Simulation summary

| compound | symmetry | theory | result |
|---|---|---|---|
| (NH₄)₂MnCl₄·2H₂O | I4̄2m, no. 121 | r2SCAN+U+rVV10 | heat of formation -0.94 eV per atom |
| FrPdIO₆ | P312, no. 149 | r2SCAN | calculated direct gap Eg^dir 2.01 eV; calculated band gap with SOC 1.96 eV; calculated minimum vertical band gap in the presence of SOC 1.96 eV |
| CdCN₃H₆I₃ | Cc, no. 9 | r2SCAN with spin–orbit coupling | valence-band spin splitting 34 meV; α (VB spin splitting) 0.28 eV Å; spin-orbit-induced spin splitting in the conduction band 0.00 meV; k-linear conduction-band spin-splitting coefficient 0.14 eV Å |
| GaCl₂F | Pnna, no. 52 | r2SCAN+rVV10 | formation energy relative to the convex hull 57 meV/atom; cohesive energy Ec 3.47 eV per atom; crystal density 2.76 g cm⁻³ |
| MgPtTe | F4̄3m, no. 216 | r2SCAN | 5d-projected electron count per Pt site in the occupied bands 9.3; occupied Pt 5d band center relative to the Fermi level -4.06 eV; 5s-projected electron count per Te site in the occupied bands 1.8; occupied Te 5s band center relative to the Fermi level -13.14 eV; 5p-projected electron count per Te site in the occupied bands 4.6; occupied Te 5p band center relative to the Fermi level -5.03 eV |
| CrV₅(PO₄)₆ | P1, no. 1 | HSE06 | calculated bandgap energy 1.91 eV |
| Sc(NH3)2Cl3 | P-1 | r2SCAN+rVV10 | effective electron mass at 5° to the a direction 2.3 m0; effective electron mass at 16° to the b* axis 7.6 m0 |
| CaLaAgFeO₆ | P1, no. 1 | r2SCAN+U | mean Ag Bader volume 13.2 Å3; mean Ca Bader volume 11.7 Å3; mean La Bader volume 17.6 Å3; mean Fe Bader volume 6.8 Å3; mean O Bader volume 12.5 Å3 |
| FeCoGaAl | I-4m2 | r2SCAN | reflectance at 450 nm 44 %; reflectance at 550 nm 49 %; reflectance at 633 nm 55 %; reflectance at 650 nm 55 % |
| LiBaRh2As2 | P-3m1 | r2SCAN | resistivity × MFP, worst axis 22.6 ×10⁻¹⁶ Ω m² |
| Sr₂Ir₂Al₃ | C2/m, no. 12 | r2SCAN | resistivity × MFP, worst axis 41.6 ×10⁻¹⁶ Ω m² |
| Rb₂SrSn₂Te₄ | C2/m, no. 12 | r2SCAN+rVV10 shifted to the HSE06 gap | refractive index nb at 589 nm 3.17; index of refraction at 589 nm approximately perpendicular to the bc-plane 2.94; principal index of refraction at λ = 589 nm with vibration direction 3° from c 3.17 |
| BaAg₂SnS₄ | I222, no. 23 | r2SCAN | Vzz at the Sn nucleus 0.20 ×10²¹ V/m²; EFG asymmetry (Sn) 0.03; Vzz at the S nucleus 11.3 ×10²¹ V/m²; EFG asymmetry (S) 0.75; S quadrupolar coupling magnitude 19.0 MHz; highest S NQR frequency 10.4 MHz |
| LiTlPu₂O₈ | Cmmm, no. 65 | r2SCAN | hole effective mass along c 2.1 m0; m*h,a 33 m0; hole effective mass along the b axis 33 m0 |
| Yb₂ScSbO₆ | P2₁/c, no. 14 | r2SCAN | mean Yb Bader volume 13.9 Å3; mean Sc Bader volume 8.5 Å3; mean Sb Bader volume 9.4 Å3; mean O Bader volume 13.1 Å3 |
| SbP₂O₇ | P2₁/c, no. 14 | r2SCAN | mean Sb Bader volume 12.0 Å3; mean P Bader volume 2.9 Å3; mean O Bader volume 16.7 Å3 |